Simulation summary

According to r²SCAN+rVV10, Mg-Ti co-doped wurtzite AlN with 16.7% Mg and 16.7% Ti on the cation sites ((0001) growth plane, -1% biaxial strain, disorder represented by a single quasi-random Al32Mg8Ti8N48 supercell) has a mean q_B(Al) of 2.50 e, a mean q_B(Mg) of 1.69 e, a mean q_B(Ti) of 2.03 e and a mean q_B(N) of -2.29 e.
According to r²SCAN+rVV10, tetragonal (P42/nmc) Hf0.5Zr0.5O2 with Al on 6.25% of the cation sites, Sc on 6.25% of the cation sites and compensating vacancies on 3.12% of the O sites (stress-free, one quasi-random Hf14Zr14Al2Sc2O62 cell) (remark: the tetragonal cell is distorted, and is tetragonal only on average) has a mean q_B(Al) of 2.58 e, a mean q_B(Hf) of 2.73 e, a mean q_B(Zr) of 2.69 e, a mean q_B(Sc) of 2.12 e and a mean q_B(O) of -1.38 e.
At the r²SCAN+rVV10 level, wurtzite AlN with Y on 8.33% of the cation sites, with the dopants filling adjacent basal planes in turn (stress-free, Al44Y4N48 cell) shows a mean q_B(Al) of 2.50 e, a mean q_B(Y) of 1.92 e and a mean q_B(N) of -2.45 e.
At the r²SCAN+rVV10 level, layered hexagonal (held flat) Al0.67Sc0.33N with Y on 16.7% of the cation sites (stress-free, one quasi-random Al24Sc16Y8N48 cell) shows a mean q_B(Al) of 2.49 e, a mean q_B(Sc) of 1.88 e, a mean q_B(Y) of 1.96 e and a mean q_B(N) of -2.20 e.
At the r²SCAN+rVV10 level, wurtzite AlN with Ca on 8.33% of the cation sites and Hf on 8.33% of the cation sites ((0001) film at +1% biaxial strain, one quasi-random Al40Ca4Hf4N48 cell) shows a mean q_B(Al) of 2.49 e, a mean q_B(Ca) of 1.44 e, a mean q_B(Hf) of 2.34 e and a mean q_B(N) of -2.39 e.
According to r²SCAN+rVV10, rock salt AlN with Zn on 8.33% of the cation sites and Si on 8.33% of the cation sites (stress-free, one quasi-random Al40Zn4Si4N48 cell) has a mean q_B(Al) of 2.54 e, a mean q_B(Si) of 3.15 e, a mean q_B(Zn) of 1.22 e and a mean q_B(N) of -2.48 e.
According to r²SCAN+rVV10, wurtzite AlN with Zn on 8.33% of the cation sites and Hf on 8.33% of the cation sites ((0001) film at -3% biaxial strain, one quasi-random Al40Zn4Hf4N48 cell) has a mean q_B(Al) of 2.50 e, a mean q_B(Zn) of 1.09 e, a mean q_B(Hf) of 2.30 e and a mean q_B(N) of -2.37 e.
At the r²SCAN+rVV10 level, Er-doped layered hexagonal AlN (25% of cation sites, layers held flat) (zero stress, one Al36Er12N48 special quasirandom structure (SQS)) shows a mean q_B(Al) of 2.50 e, a mean q_B(Er) of 1.89 e and a mean q_B(N) of -2.35 e.
According to r²SCAN+rVV10, Mg-Ti co-doped h-BN-like AlN (16.7% Mg, 16.7% Ti of cation sites), constrained to be planar (zero stress, one Al32Mg8Ti8N48 special quasirandom structure (SQS)) has a mean q_B(Al) of 2.52 e, a mean q_B(Mg) of 1.71 e, a mean q_B(Ti) of 2.06 e and a mean q_B(N) of -2.31 e.
At the r²SCAN+rVV10 level, aluminum-doped tetragonal HfO2 (space group P42/nmc) with Al on 6.25% of its cation sites and compensating vacancies on 1.56% of its O sites (epitaxial constraint: polar phase (111), biaxial strain -2%, orientation of lowest energy for this phase, 1 SQS, Hf30Al2O63) (remark: the tetragonal cell is distorted, and is tetragonal only on average) shows a mean q_B(Al) of 2.58 e, a mean q_B(Hf) of 2.73 e and a mean q_B(O) of -1.38 e.
At the r²SCAN+rVV10 level, wurtzite-structure Al0.75Sc0.25N with 8.33% of its cation sites occupied by Lu (zero stress, one Al32Sc12Lu4N48 special quasirandom structure (SQS)) shows a mean q_B(Al) of 2.49 e, a mean q_B(Lu) of 1.92 e, a mean q_B(Sc) of 1.88 e and a mean q_B(N) of -2.29 e.
At the r²SCAN+rVV10 level, wurtzite AlN with Zn on 2.08% of the cation sites and O on 2.08% of the anion sites (stress-free, one quasi-random Al47ZnN47O cell) shows a mean q_B(Al) of 2.50 e, a mean q_B(Zn) of 1.10 e, a mean q_B(N) of -2.49 e and a mean q_B(O) of -1.73 e.